Calculated properties

We ran HSE06 on beta-Ga2O3 (C2/m) (threefold (two tetrahedral Ga neighbors) O site) and found that its distance from O to Ga (the 2 nearest Ga) is 1.84 Å, its stretching force constant between O and Ga (the 2 nearest Ga) is 12.7 eV/Å², its distance from O to Ga (the 3rd nearest Ga) is 1.94 Å and its stretching force constant between O and Ga (the 3rd nearest Ga) is 5.4 eV/Å².

When interstitial O in zinc-blende GaP (F-43m) (charge -2) is calculated with HSE06, the distance from O to Ga (the 4 nearest Ga) is 2.05 Å, the stretching force constant between O and Ga (the 4 nearest Ga) is 2.6 eV/Å², the distance from O to P (the 6 nearest P) is 2.87 Å and the stretching force constant between O and P (the 6 nearest P) is 3.0 eV/Å².